{"formula": "rhombohedral SnSc2Te4", "sg": "R-3m, #166", "xc": "r²SCAN+rVV10", "remark": "doubtful: it includes the strain energy of another functional's geometry", "energy of formation [eV per atom]": -1.0}
{"formula": "Zr3Co2Ga6", "sg": "Pmmn", "xc": "DFT (PBE)", "energy of formation [eV per atom]": -0.5}
{"formula": "orthorhombic Fe6Co5Ni", "sg": "Pmmm, #47", "xc": "DFT (PBEsol)", "energy of formation [eV per atom]": 0.0}
{"formula": "tetragonal Mn2FePt9", "sg": "P4/mmm, #123", "xc": "WC", "remark": "doubtful: it includes the strain energy of another functional's geometry", "energy of formation [eV per atom]": -0.3}
{"formula": "RbSn2N3O12", "sg": "R-3", "xc": "PBEsol+D3", "remark": "doubtful: it includes the strain energy of another functional's geometry", "energy of formation [eV per atom]": -0.7}
{"formula": "YSc4N5", "sg": "R-3m", "xc": "DFT (PBEsol)", "energy of formation [eV per atom]": -2.0}
{"formula": "HfSi5C6", "sg": "P3m1", "xc": "DFT (PBEsol)", "energy of formation [eV per atom]": -0.2}
{"formula": "rhombohedral HfMoCN", "sg": "R3m, #160", "xc": "DFT (PBE)", "energy of formation [eV per atom]": -0.8}